Computed values

When Ta4GaGeC2 (P-6m2, no. 187) is calculated with r2SCAN+D3(BJ)-ATM+SOC, the formation energy from the elements is -0.58 eV/atom.
We ran rVV10 on InClBr2 (P1, no. 1) and found that its formation energy from the elements is -1.15 eV/atom.
We ran r2SCAN+rVV10 on Co3RhSi8 (Pm-3m) (remark: doubtful: it includes the strain energy of another functional's geometry) and found that its formation energy from the elements is -0.44 eV/atom.
We ran WC on OsGaIn (I4mm) (remark: doubtful: it includes the strain energy of another functional's geometry) and found that its formation energy from the elements is 0.17 eV/atom.
We ran HSE06 on TiCuAl (P4/nmm, no. 129) (remark: doubtful: it includes the strain energy of another functional's geometry) and found that its formation energy from the elements is -0.25 eV/atom.
We ran r2SCAN+rVV10 on La2Co4Sb3As (Amm2) and found that its formation energy from the elements is -0.58 eV/atom.
We ran HSE06 on Sr2LuFeO6 (Fm-3m, no. 225) (remark: not the ground state) and found that its formation energy from the elements is -2.47 eV/atom.
When Li5H4F (C2/m) is calculated with SevenNet-l3i5 (machine-learned potential), the formation energy from the elements is -0.88 eV/atom.
We ran PET-OMat-S (machine-learned potential) on Ti3RuRh2 (P4/mmm) and found that its formation energy from the elements is -0.73 eV/atom.
When Cr3WCu4Al4 (I4mm, no. 107) is calculated with BEEF-vdW, the formation energy from the elements is -0.13 eV/atom.
When BaGaH5 (F-43m, no. 216) is calculated with PBEsol, the formation energy from the elements is -0.30 eV/atom.
We ran PET-OMat-S (machine-learned potential) on Ga6P5Sb (P3m1) and found that its formation energy from the elements is -0.33 eV/atom.
When H4SnNI3 (R3, no. 146) is calculated with MACE-MPA-0 (machine-learned potential), the formation energy from the elements is -0.61 eV/atom.
When RuPtAgAl3 (Amm2, no. 38) is calculated with PBEsol, the formation energy from the elements is -0.45 eV/atom.
When Cs2CdO2 (I4/mmm) is calculated with r2SCAN, the formation energy from the elements is -1.21 eV/atom.
When Mg2GeZnO4 (Pmm2) is calculated with r2SCAN+rVV10, the formation energy from the elements is -1.99 eV/atom.